VRuRhZn (space group F-43m), Ti substituting for V, 1 in 8; DFT-LDA (remark: doubtful: it includes the strain energy of another functional's geometry); ΔE_sub -1.07 eV
orthorhombic lanthanum yttrium oxide, As_O (4-fold site), 1 in 24; r²SCAN; ΔE_sub 7.47 eV